DFT results

r2SCAN+rVV10 gives hexagonal AsBaNa (P-62m) a distance to the next valence band of 0.26 eV.
r2SCAN+rVV10 predicts that orthorhombic CaLa₂Se₄ (Cmcm) has a distance to the next valence band of 0.20 eV.
DFT-r2SCAN gives AcCoN3 (C2/m) a distance to the next valence band of 0.50 eV.
r2SCAN+rVV10 predicts that monoclinic As₄Ba₂CaIn₂ (C2/m) has a distance to the next valence band of 0.32 eV.
r2SCAN+rVV10 gives ZnScInTe3 (P21/m) a distance to the next valence band of 0.45 eV.
DFT-r2SCAN gives monoclinic HfN₄Na₂U (P2/m) a distance to the next valence band of 0.54 eV.
r2SCAN+rVV10 predicts that InNbCl6 (C2/m) has a distance to the next valence band of 0.67 eV.
r2SCAN+rVV10 predicts that trigonal O₈Re₂Sr (P-3m1) has a distance to the next valence band of 0.00 eV.
r2SCAN+rVV10 predicts that orthorhombic Br₂ClK₅O (Immm) has a distance to the next valence band of 0.48 eV.
DFT-r2SCAN gives hexagonal AlInO₃ (P6₃/mmc) a distance to the next valence band of 0.12 eV.
r2SCAN+rVV10 predicts that monoclinic Cl₂Hg₂P (C2/m) has a distance to the next valence band of 0.26 eV.
r2SCAN+rVV10 predicts that B1 SeSr has a distance to the next valence band of 0.00 eV.
DFT-r2SCAN gives monoclinic K₅NbO₅ (C2/c) a distance to the next valence band of 0.00 eV.
r2SCAN+rVV10 gives cubic Br₆Cs₂Th (Fm-3m) a distance to the next valence band of 0.00 eV.
r2SCAN+U predicts that rhombohedral AlCoLa₂O₆ (R-3) has a distance to the next valence band of 0.01 eV.
DFT-r2SCAN gives YNbO4 (I41/amd) a distance to the next valence band of 0.00 eV.
DFT-r2SCAN gives K2NaZnH5 (I4/mcm) a distance to the next valence band of 0.00 eV.
DFT-r2SCAN predicts that orthorhombic GeLiO₄Pm (Pbcn) has a distance to the next valence band of 0.00 eV.
DFT-r2SCAN gives monoclinic F₄HKOTe (P2₁) a distance to the next valence band of 0.00 eV.
r2SCAN+rVV10 gives rhombohedral BrINaTl (R3m) a distance to the next valence band of 0.31 eV.
r2SCAN+rVV10 gives fluorite-type SrCl2 (Fm-3m) a distance to the next valence band of 0.23 eV.
DFT-r2SCAN gives olivine CdLiO₄P a distance to the next valence band of 0.00 eV.
DFT-r2SCAN gives calcite-type ScBO3 (R-3c) a distance to the next valence band of 0.00 eV.
r2SCAN+rVV10 gives LuAg3Cl6 (R-3) a distance to the next valence band of 0.00 eV.